{"formula": "ordered MoSe0.25S0.75Te", "case": "two-dimensional crystal", "xc": "GGA-PBE", "average electron effective mass [mₑ]": 0.73}
{"formula": "SnOS", "sg": "P213", "case": "(001) surface, 8.6 Å film", "xc": "HSE06@PBE", "E_vac − E_VBM [eV]": 6.69}
{"formula": "orthorhombic Al2CoNi", "sg": "Pmma", "case": "(100) surface, 8.1 Å film", "xc": "PET-OMat-S (machine-learned potential)", "surface energy γ [J m⁻²]": 1.71}
{"formula": "tetragonal IrLaP", "sg": "I41md", "case": "(110) surface, 5.8 Å film", "xc": "r2SCAN+D3(BJ)-ATM", "N(E) within ~0.2 eV of E_F [states/eV per atom]": 0.412}
{"formula": "NTi", "case": "(001) surface, 10.6 Å film", "xc": "SCAN", "N(E) within ~0.2 eV of E_F [states/eV per atom]": 0.416}
{"formula": "BiLi3", "case": "(0001) thin film, about 8 Å thick, with K for the outermost Li", "xc": "r²SCAN", "work function φ [eV]": 1.84}
{"formula": "orthorhombic PdSi", "case": "(001) surface, 12.2 Å film", "xc": "GGA-PBEsol", "surface energy γ [J m⁻²]": 1.81}
{"formula": "NaCl-type OSr", "case": "(001) surface, 10.4 Å film", "xc": "GGA-PBE", "surface energy γ [J m⁻²]": 0.51}
{"formula": "rhombohedral ordered Sc0.5In0.5N", "sg": "R-3m", "case": "under +1.6% of biaxial strain in the (0001) plane ({111} on the underlying cubic axes)", "xc": "DFT-LDA", "calculated maximum gap around the Fermi energy [eV]": 1.841, "calculated E_LUMO − E_HOMO [eV]": 1.841}
{"formula": "triclinic CGe3Si6Sn2", "sg": "P1", "case": "neutral C_Ge (next to 1 C), 36-atom cell, from the pure elements", "xc": "DFT-LDA", "remark": "doubtful: it includes the strain energy of another functional's geometry", "formation energy [eV]": 2.73}
{"formula": "tetragonal MgMnN2", "sg": "I-42d", "xc": "GGA-PBE", "remark": "doubtful", "N(E) within ~0.4 eV of E_F [states/eV per atom]": 0.612}
{"formula": "TiRuNiGa", "sg": "P4mm", "case": "(110) surface, 6.5 Å film", "xc": "PW91", "remark": "doubtful: it includes the strain energy of another functional's geometry", "surface energy γ [J m⁻²]": 1.65}